{"compound": "MoNi3", "space_group": "P63/mmc", "system": "Co substituting for Mo, 1 in 6", "method": "r2SCAN meta-GGA", "substitution energy [eV]": -0.15}
{"compound": "ScAu4Zn3", "space_group": "P4/mmm", "system": "neutral Sc-on-Zn antisite (site 1 of 3), 32-atom cell", "method": "DFT (PBEsol)", "density of states within about 0.4 eV of the Fermi level [states/eV per atom]": 0.430}